First-principles data

Q: What does r2SCAN+rVV10 give for the (11-21) surface plane of Cs₃OBr (P6₃/mmc)?
A: The surface formation energy is 0.25 J m-2.

Task: estimate the DFT-r2SCAN result for KSb₂Se₄ (P-1).
Answer: volume 31.0 Å³ per atom

Task: estimate the DFT-r2SCAN result for ZrNiZn₄ (Cmcm).
Answer: volume 15.0 Å³ per atom

Task: estimate the optB86b-vdW result for BaHg (Pm-3m).
Answer: total magnetic moment per atom 0.00 Bohr magnetons per atom

Task: estimate the r2SCAN+D4 result for C4S2F12 (P21/c).
Answer: crystal lattice energy 77.9 kJ mol⁻¹

Task: estimate the r2SCAN+rVV10 result for the (110) surface plane of HgCd₂Te₂S (Cmc2₁).
Answer: surface formation energy 0.31 J m-2

Q: What does DFT-r2SCAN give for Cs3LiPb4 (Cmcm)?
A: The crystal density is 5.95 g/cm3, the E_hull (compound itself excluded from the hull) is -20 meV atom⁻¹ and the cohesive energy is 2.27 eV/atom.

Task: estimate the r2SCAN+rVV10 result for orthorhombic iodine.
Answer: crystal density 5.14 g/cm3, E_hull (compound itself excluded from the hull) 1 meV atom⁻¹ and cohesive energy 1.42 eV/atom
Experiment gives I (Cmce) a density of 4.94 g/cm³ (293 K, given as specific gravity) and a cohesive energy of 1.107 eV per atom (atomization enthalpy at 298 K).

Q: What does r2SCAN+rVV10 give for RbTl₂Bi (Fm-3m)?
A: The bulk elastic modulus is 27 GPa.

Task: estimate the r2SCAN+rVV10 result for HgInAsSe (R3m).
Answer: crystal density 6.83 g/cm3, E_hull (compound itself excluded from the hull) 24 meV atom⁻¹, cohesive energy 2.61 eV/atom and Fermi-level density of states 0.00 per eV per atom

Q: What does DFT-r2SCAN give for SrFe₂Ge₂ (C2/m)?
A: The total magnetic moment per atom is 0.00 Bohr magnetons per atom.

Q: What does HSE06, on r2SCAN+rVV10's cells give for CsDyO2 (P63/mmc) (remark: 4f levels left out)?
A: The dE_g/dP (HSE06) is 12.2 meV per GPa and the HSE06 hydrostatic gap deformation potential ∂E_g/∂ln V is -1.11 eV.

Q: What does DFT-r2SCAN give for the (10-10) surface of Mn3Ir (P63/mmc)?
A: The surface formation energy is 1.73 J m-2.

Q: What does DFT-r2SCAN give for the (010) surface plane of KScSiO₄ (Pnma)?
A: The surface formation energy is 0.36 J m-2.

Task: estimate the r2SCAN, Reuss's bound at 300 K result for HgPt3O6 (Cmmm).
Answer: r2SCAN-calculated K_Reuss at 300 K 208.2 GPa

Q: What does r2SCAN+rVV10 give for the (20-1) surface plane of Na₂S₄O₆·2H₂O (C2)?
A: The surface formation energy is 0.35 J m-2.